DFT results

clean, 2×1-reconstructed three-layer Ge film on Si(001), reaction Ge2H6(g) → GeH3* + GeH3* (dissociative adsorption; the two halves go to facing atoms of two dimer rows) at whichever two nearby dimer atoms give the lowest path (bare Ge and bare Ge), 2.36 nm² simulation cell / r²SCAN+rVV10 / length of the new Ge-Ge bond in the product (shorter of two) 2.42 Å / length of the new Ge-Ge bond in the product (longer of two) 2.42 Å